Simulation summary

formula & symmetry & case & theory & remark & result \\
\hline
Se2 V1 & - & two-dimensional crystal, -1% biaxial strain in its plane & GGA-PBE & without LO-TO splitting & highest Γ-point phonon frequency 345 1/cm \\
Ba2SmCu3O7 & Pmmm & +2.4% biaxial strain in the (001) plane, other dimensions held & MACE-MPA-0 (machine-learned potential) & - & direction-averaged in-plane stress σ$_{ip}$ (positive for tension) 6.694 GPa \\
HfZrO4 & P21/m & -0.8% biaxial strain in the (001) plane & WC & - & calculated direct band gap 4.219 eV \\
Bi1 S1 Sb1 Te2 & Cm & +1.6% biaxial strain in the (100) plane & HSE06@PBE & - & calculated direct band gap 0.231 eV \\
Ba1 Cd1 F1 P1 & P4/nmm & +3% biaxial strain in the (001) plane & LDA & - & mean atomic volume 21.3 A^3/atom \\
Co3 Ni1 Si4 & R3 & - & r²SCAN & - & electronic density of states near the Fermi level (within about 0.2 eV) 0.368 states/eV per atom \\
O3 Pb1 Zr1 & P4mm & on the lattice of PbTiO3 & PW91 & - & calculated VBM–CBM gap 2.15 eV \\
ordered MgSn$_{0.5}$Ge$_{0.5}$O$_{3}$ & R3 & - & GGA-PBE & - & Θ$_{D}$ (elastic) 640.5 K \\